Within r²SCAN+SOC, holes in La2TeS2 (P-3m1) is found to have a max. power factor/τ (Seebeck magnitude ≥ 100 μV/K, T = 300 K) of 6.2 ×10¹⁰ W/(m K² s).